Simulation summary

In substituting for Zn in Zn2MnPN4 (Fmm2) (1 in 8) was studied in SOGGA (remark: doubtful), where its net spin moment of the cell equals 0.001 μB and its largest spin moment on one atom equals 3.709 μB. The neutral tin vacancy (6-fold site) in rhombohedral Sn₂Mn₃S₂ (R3̄m) (28-site supercell) was studied in r2SCAN, where its net spin moment of the cell equals 29.92 μB and its largest spin moment on one atom equals 2.739 μB.